1. TiGaSb (Fdd2, #43): PBEsol density of states within about 0.2 eV of the Fermi level 0.389 states/eV per atom
2. MgPt₂Al (001) surface (P2₁, #4), 10.0 Å film: PBEsol (remark: doubtful) density of states within about 0.2 eV of the Fermi level 0.402 states/eV per atom
3. HfNbCN (P4/mmm), (110) surface, 9.0 Å film: PBE (remark: doubtful) density of states within about 0.2 eV of the Fermi level 0.476 states/eV per atom
4. Sb (elemental antimony), (11-20)-oriented slab, about 9 Å thick: PBE (remark: doubtful) density of states within about 0.2 eV of the Fermi level 0.197 states/eV per atom
5. CrS₂ (chromium disulfide) (I-42d, #122): PBE density of states within about 0.2 eV of the Fermi level 0.427 states/eV per atom, spin polarisation near the Fermi level 97.82 %, largest spin moment on one atom 2.026 μB
6. In (indium metal) (Fm-3m, #225), (110) facet, 8.5 Å film: BLYP (remark: doubtful) density of states within about 0.2 eV of the Fermi level 0.536 states/eV per atom
7. AlSb (aluminium antimonide), (110)-oriented slab, about 8 Å thick, with As for the outermost Sb: PBEsol+D3(BJ) density of states within about 0.2 eV of the Fermi level 0.254 states/eV per atom
8. CoCu (C2/m), (100) surface, 12.3 Å film: PBE density of states within about 0.2 eV of the Fermi level 0.904 states/eV per atom, spin polarisation near the Fermi level -60.63 %, largest spin moment on one atom 1.717 μB
9. WTiC2 (R-3m): PBE density of states within about 0.2 eV of the Fermi level 0.325 states/eV per atom, mean Fermi velocity 5.794 10⁵ m/s
10. Ni2MnGa (I4/mmm), (100) surface, 3.7 Å film: PBEsol density of states within about 0.2 eV of the Fermi level 0.586 states/eV per atom, spin polarisation near the Fermi level -7.47 %, largest spin moment on one atom 3.708 μB
11. RuCoNiAl (110) surface (F-43m, #216), 8.1 Å film: LDA density of states within about 0.2 eV of the Fermi level 1.422 states/eV per atom, spin polarisation near the Fermi level -2.11 %, largest spin moment on one atom 1.224 μB
12. CoCuSi₂, (010)-oriented slab, about 11 Å thick (on the ordered crystal's own axes), with Au for the outermost Cu: PBEsol density of states within about 0.2 eV of the Fermi level 0.532 states/eV per atom
13. NiAl (nickel monoaluminide), (110)-oriented slab, about 14 Å thick: PBE density of states within about 0.2 eV of the Fermi level 0.497 states/eV per atom
14. W₂GeSi₃ (Amm2, #38): PW91 (remark: doubtful) density of states within about 0.2 eV of the Fermi level 0.138 states/eV per atom
15. GeSi2C2Sn (I-4m2), (100) surface, 6.9 Å film: r2SCAN density of states within about 0.2 eV of the Fermi level 0.215 states/eV per atom
16. TaWMo (11-20) surface (P3m1, #156), 6.8 Å film: PBE density of states within about 0.2 eV of the Fermi level 0.988 states/eV per atom